Computed values

Formula; Space group; System; Method; Remark; Ionization potential [eV]
CaPb2O2Cl2; -; Sn substituting for Pb in a sheet, 1 in 10; r²SCAN; doubtful; 6.07
scheelite-type SrZnF4(001) surface; -; 5.8 Å thick; r²SCAN; -; 8.25
InGaNAs(110) surface; Pmc21, No. 26; 16.4 Å thick; r²SCAN+D4; -; 5.28
RbNaMgO2(001) surface; C2/c, No. 15; 9.3 Å thick; LDA; -; 3.80
Ga2AlSb3; Cmc21; (100) surface, 6.5 Å film; r²SCAN; -; 5.21
CaBi2O6; P-31m; (11-20) surface, 8.3 Å film; r²SCAN; -; 7.43
Hf2N2Se(11-20) surface; P63/mmc, No. 194; 3.6 Å thick; r²SCAN; -; 5.85
SnZnO2; P-1; (001) surface, 13.3 Å film; GGA-PBEsol; -; 5.35
Pb4Se3Te; P4/mmm; (110) surface, 9.3 Å film; HSE; -; 4.71
ordered In0.5Ga0.5S0.5Se0.5(100) surface; Pmn21, No. 31; 7.7 Å thick; LDA; -; 5.81
Cs2LiFeCl6(110) surface; Fm-3m, No. 225; 10.6 Å thick; GGA-PBEsol; not the ground state; 5.98
AlSiO3(10-10) surface; P-31m, No. 162; 12.3 Å thick; r²SCAN+D4; -; 6.09
ordered MoS0.5Se0.5Te; Cm, No. 8; two-dimensional crystal, 3 monolayers; LDA; doubtful; 5.33
CdSnGe2O6(001) surface; C2/c, No. 15; 10.5 Å thick; HSE; -; 6.19
ordered WS1.5Se0.5; Pc, No. 7; two-dimensional crystal, 2 monolayers; rVV10; doubtful; 4.85
ordered In0.2Ga0.8As0.8Sb0.2(010) surface; Imm2, No. 44; 8.3 Å thick; HSE12; -; 5.18
TlMnAsI6(11-20) surface; P312, No. 149; 11.0 Å thick; HSE; -; 6.36
MgMn2O8; P-3m1, No. 164; two-dimensional crystal, 2 monolayers; LDA+U; -; 8.55
Cs2CuAuI6(100) surface; I4/mmm, No. 139; 12.1 Å thick; HSE; -; 6.25
MnZn2N3(100) surface; Cmc21, No. 36; 4.7 Å thick; HSE03; "not the ground state; doubtful: this k-mesh is coarse for a metal"; 5.08
NaGaAs; C2/m; (001) surface, 21.3 Å film; GGA-PBEsol; -; 2.91
RbAuSeS2(100) surface; C2/c, No. 15; 12.1 Å thick; HSE; -; 5.55
Cs3VO2S2(100) surface; Imm2, No. 44; 13.0 Å thick; HSE; -; 4.76
In2GaP2Sb(100) surface; I-4m2, No. 119; 4.2 Å thick; r²SCAN+rVV10; -; 4.69
ZnRe2O8 (zinc perrhenate); P-3m1, No. 164; two-dimensional crystal, 2 monolayers; rev-vdW-DF2; -; 8.99
Ba2CdZnO2S2; P3m1; (11-20) surface, 4.1 Å film; HSE; -; 5.07
K2CdSnS4(100) surface; C2, No. 5; 14.2 Å thick; HISS; -; 6.75
LiGeBiTe3(11-20) surface; P3m1, No. 156; 6.4 Å thick; LAK; -; 4.84
LiInI4O12; -; two-dimensional crystal; r²SCAN-L; -; 7.02
KCd2Zn2As3(11-20) surface; R-3m, No. 166; 6.3 Å thick; SG4; -; 4.23
BaO6Br2(010) surface; C2/c, No. 15; 8.1 Å thick; GGA-PBEsol; -; 6.97
BPSe4(100) surface; I-4, No. 82; 5.6 Å thick; HSE; -; 6.24